{"formula": "trigonal In3Pd2", "sg": "P-3m1, no. 164", "xc": "PBEsol", "C33 [GPa]": 207.7, "C44 [GPa]": 43.70, "isotropic Poisson ratio (VRH)": 0.315, "longitudinal acoustic velocity (polycrystalline average) [km s⁻¹]": 4.240, "transverse acoustic velocity v_T in polycrystalline form [km s⁻¹]": 2.203, "elastic Debye temperature θ_D [K]": 272.1}